Simulation summary

At the Boltzmann equation in r2SCAN+rVV10 level, AgTe7 (C2, no. 5) (temperature: 300) shows an average relative linewidth ⟨Γ/ω⟩ at 300 K from the r2SCAN phonon Boltzmann equation of 8.48 %. According to DFT (r2SCAN), ReW2C3 (R32, no. 155) has a mass density of 15.94 g/cc, an E_hull (compound itself excluded from the hull) of 41 meV per atom, a cohesive energy per atom of 7.82 eV/atom and a DOS at EF of 0.23 per eV per atom. According to DFT (r2SCAN), Cd2YNaS4 (P-3m1, no. 164) has a magnetic moment per atom of 0.0 μ_B/atom. At the DFT (r2SCAN) level, AlYLiB6 (Pmma, no. 51) shows an elastic shear modulus of 145 GPa and an elastic modulus of 339 GPa. According to DFT (PBEsol), Ti2B2C (P63/mmc) has a bulk modulus B0 of 262 GPa. At the r2SCAN+U level, Sr3Fe2TeO9 (P-3m1) shows a heat of formation of -2.4 eV/atom. According to r2SCAN+rVV10, HfRaSe3 (C2/m, no. 12) has an elastic shear modulus of 12 GPa and an elastic modulus of 33 GPa. At the Boltzmann equation in r2SCAN level, AlInO3 (P63/mmc, no. 194) (temperature: 300) shows a BTE-calculated mean phonon thermal conductivity κph at 300 K using the r²SCAN functional of 28.88 W m-1 K-1, a minimum over directions of the r2SCAN lattice thermal conductivity (LTC) at 300 K of 26.3 W m-1 K-1, a κL anisotropy (max/min) at 300 K from the r²SCAN phonon BTE of 1.15, an average relative linewidth ⟨Γ/ω⟩ at 300 K from the r2SCAN phonon Boltzmann equation of 1.04 % and a wave-like tunneling fraction of the lattice thermal conductivity at 300 K from the Boltzmann transport equation with r2SCAN of 0.96 %.